DFT results

With r2SCAN, we obtain for Pr3Co3Ga [Cmcm] an electrons per atom (filled shells, Pr 5d) of 2.3, a band centre from the Fermi level (filled shells, Pr 5d) of -1.84 eV, an electrons per atom (filled shells, Co 3d) of 7.8, a band centre from the Fermi level (filled shells, Co 3d) of -2.15 eV, an electrons per atom (filled shells, Ga 4s) of 1.2 and a band centre from the Fermi level (filled shells, Ga 4s) of -6.77 eV.
Calculations on SrRh2 [P6_3/mmc] with r2SCAN yield an electrons per atom (filled shells, Rh 4d) of 8.5 and a band centre from the Fermi level (filled shells, Rh 4d) of -2.10 eV.
Calculations on La5BiSb4 [Immm] with r2SCAN+rVV10 yield an electrons per atom (filled shells, La 5d) of 1.9, an electrons per atom (filled shells, La 4f) of 0.2, a band centre from the Fermi level (filled shells, La 4f) of -1.14 eV, an electrons per atom (filled shells, Bi 6s) of 1.6, a band centre from the Fermi level (filled shells, Bi 6s) of -10.12 eV and an electrons per atom (filled shells, Bi 6p) of 3.7.
Calculations on Sr2AuZn4Sn3 [P-4m2] with r2SCAN yield an electrons per atom (filled shells, Sn 5p) of 4.0 and a band centre from the Fermi level (filled shells, Sn 5p) of -2.67 eV.
With r2SCAN, we obtain for Cr2Co3Ni3 [Pmmm] an electrons per atom (filled shells, Cr 3d) of 5.1, a band centre from the Fermi level (filled shells, Cr 3d) of -2.74 eV, an electrons per atom (filled shells, Co 3d) of 7.8, a band centre from the Fermi level (filled shells, Co 3d) of -2.64 eV, an electrons per atom (filled shells, Ni 3d) of 8.8 and a band centre from the Fermi level (filled shells, Ni 3d) of -2.33 eV.
Calculations on C3H18N3Na3O9S3 [R-3] with r2SCAN+rVV10 yield an electrons per atom (filled shells, H 1s) of 0.4, a band centre from the valence band top (filled shells, H 1s) of -7.18 eV, an electrons per atom (filled shells, S 3p) of 4.4 and a band centre from the valence band top (filled shells, S 3p) of -1.22 eV.
Calculations on SrCu4Ag [Cmmm] with r2SCAN yield an electrons per atom (filled shells, Cu 3d) of 9.8, a band centre from the Fermi level (filled shells, Cu 3d) of -3.03 eV, an electrons per atom (filled shells, Ag 4d) of 9.9 and a band centre from the Fermi level (filled shells, Ag 4d) of -5.36 eV.
Calculations on Na2TcF6 [P-3m1] with r2SCAN yield an electrons per atom (filled shells, Tc 4d) of 4.5, a band centre from the valence band top (filled shells, Tc 4d) of -3.33 eV, an electrons per atom (filled shells, F 2p) of 5.6 and a band centre from the valence band top (filled shells, F 2p) of -4.11 eV.
With r2SCAN, we obtain for Ca3LaRh2 [C2/m] an electrons per atom (filled shells, La 5d) of 2.3, a band centre from the Fermi level (filled shells, La 5d) of -2.07 eV, an electrons per atom (filled shells, La 4f) of 0.2, a band centre from the Fermi level (filled shells, La 4f) of -1.71 eV, an electrons per atom (filled shells, Rh 4d) of 8.7 and a band centre from the Fermi level (filled shells, Rh 4d) of -1.99 eV.
Calculations on Ca2Zn3Al5 [Ibam] with r2SCAN yield an electrons per atom (filled shells, Zn 3d) of 9.9, a band centre from the Fermi level (filled shells, Zn 3d) of -7.60 eV, an electrons per atom (filled shells, Al 3p) of 2.9 and a band centre from the Fermi level (filled shells, Al 3p) of -2.84 eV.
With r2SCAN, we obtain for K2Sc2SnO6 [C2/m] an electrons per atom (filled shells, K 3p) of 6.0, a band centre from the valence band top (filled shells, K 3p) of -11.88 eV, an electrons per atom (filled shells, Sc 3d) of 1.2, a band centre from the valence band top (filled shells, Sc 3d) of -1.97 eV, an electrons per atom (filled shells, Sn 5s) of 0.6 and a band centre from the valence band top (filled shells, Sn 5s) of -5.53 eV.
With r2SCAN, we obtain for Zr4MnCu [P4/mcc] an electrons per atom (filled shells, Zr 4d) of 3.2, a band centre from the Fermi level (filled shells, Zr 4d) of -1.36 eV, an electrons per atom (filled shells, Mn 3d) of 5.7, a band centre from the Fermi level (filled shells, Mn 3d) of -2.56 eV, an electrons per atom (filled shells, Cu 3d) of 9.6 and a band centre from the Fermi level (filled shells, Cu 3d) of -3.59 eV.
With r2SCAN, we obtain for AuAsF6 [F-43m] an electrons per atom (filled shells, Au 5d) of 10, a band centre from the valence band top (filled shells, Au 5d) of -0.33 eV, an electrons per atom (filled shells, As 4s) of 0.6, a band centre from the valence band top (filled shells, As 4s) of -10.86 eV, an electrons per atom (filled shells, As 4p) of 0.9 and a band centre from the valence band top (filled shells, As 4p) of -7.09 eV.
Calculations on TlSr4Fe2O9 [Fmm2] with r2SCAN+U yield an electrons per atom (filled shells, O 2p) of 5.2 and a band centre from the Fermi level (filled shells, O 2p) of -2.44 eV.
With r2SCAN, we obtain for KYbP2O7 [P21/c] an electrons per atom (filled shells, P 3p) of 1.1, a band centre from the valence band top (filled shells, P 3p) of -5.44 eV, an electrons per atom (filled shells, O 2p) of 5.0 and a band centre from the valence band top (filled shells, O 2p) of -3.04 eV.
Calculations on Li4UO5 [I4/m] with r2SCAN yield an electrons per atom (filled shells, U 6d) of 1.8, a band centre from the valence band top (filled shells, U 6d) of -3.43 eV, an electrons per atom (filled shells, U 5f) of 2.5, a band centre from the valence band top (filled shells, U 5f) of -1.83 eV, an electrons per atom (filled shells, O 2p) of 4.8 and a band centre from the valence band top (filled shells, O 2p) of -2.10 eV.